First-principles data

Q: What does PBEsol give for a 2D form of Al3BN4?
A: The VBM depth below vacuum is 5.44 eV.

Q: What does PBEsol give for carbon on the nitrogen site (site 3 of 3) in trigonal Sc5InN6 (space group #164) (site fraction 1/18)?
A: The substitution energy is 4.12 eV.